LDA (VWN) run on ZnYCdCa (P4mm, no. 99) finished: density of states within about 0.2 eV of the Fermi level = 0.794 states/eV per atom, mean Fermi velocity = 3.775 10⁵ m/s
rMS-RPBEl run on ZnSr₂ (I4/mmm, no. 139) (remark: doubtful) finished: density of states within about 0.2 eV of the Fermi level = 0.925 states/eV per atom, mean Fermi velocity = 3.789 10⁵ m/s
TPSS run on YCa₂S₃ (P3̄m1, no. 164) finished: density of states within about 0.2 eV of the Fermi level = 0.221 states/eV per atom
LAK run on Nb₂SiC (P6₃/mmc, no. 194) finished: density of states within about 0.2 eV of the Fermi level = 0.307 states/eV per atom
TPSS run on NbTaHfC₃ (P3m1, no. 156), ε_biax = +2.4% in the (112̄0) plane finished: density of states within about 0.2 eV of the Fermi level = 0.299 states/eV per atom
HSE run on NbCo2Sn (Fm-3m) finished: density of states within about 0.2 eV of the Fermi level = 0.260 states/eV per atom, spin polarisation near the Fermi level = 89.98 %, largest spin moment on one atom = 1.628 μB
revTPSS run on Zr₃ScGe₂ (P4̄m2, no. 115) finished: density of states within about 0.2 eV of the Fermi level = 0.802 states/eV per atom
vdW-DF-cx run on Au₃Sb (I4/mmm, no. 139) finished: density of states within about 0.2 eV of the Fermi level = 0.409 states/eV per atom, mean Fermi velocity = 7.323 10⁵ m/s
r²SCAN run on Hf2SnSb3 (P-4m2), +2.25% biaxial strain in the (100) plane finished: density of states within about 0.2 eV of the Fermi level = 0.353 states/eV per atom, energy relative to the unstrained cell = 12.47 meV/atom, mean in-plane stress, positive in tension = 3.549 GPa
AM05 run on VPbO₂H (P4/mmm, no. 123), at the lattice parameters of BaVO₂H finished: density of states within about 0.2 eV of the Fermi level = 0.454 states/eV per atom, spin polarisation near the Fermi level = 48.97 %, largest spin moment on one atom = 1.515 μB
rVV10 run on TaZrSe₃Te (P3m1, no. 156), at 4 GPa finished: density of states within about 0.2 eV of the Fermi level = 0.799 states/eV per atom
HSE run on Zn₂AgLa (Fm3̄m, no. 225) finished: density of states within about 0.2 eV of the Fermi level = 0.356 states/eV per atom, mean Fermi velocity = 5.025 10⁵ m/s